Crystal, Space group, System, Method, Work function φ [eV]
Cu2Pt (010) surface, Immm, t_film = 9.2 Å, PBE, 5.0